1. amorphous SiO2 with 4.1 OH per nm², pentakis(dimethylamido)tantalum adsorbed on a full inhibitor layer of acetic acid (bound by AcOH + OH* → C2H3O2* + H2O; 3.4 per nm²), less one molecule per cell,, 1.45 nm² cell: transition-state theory on optB88-vdW//r2SCAN+rVV10 (remark: not checked against measurements; one patch of a glass that a learned potential made; the slab has a lower form; with estimated vibrations) activation energy for molecular desorption from the Arrhenius equation at 250 °C 1.02 eV, base-10 logarithm of the rate constant for desorption of the intact molecule in s⁻¹ at 150 °C 7.5, base-10 logarithm of the rate constant for desorption of the intact molecule in s⁻¹ at 250 °C 9.9, base-10 logarithm of the rate constant for desorption of the intact molecule in s⁻¹ at 350 °C 11.4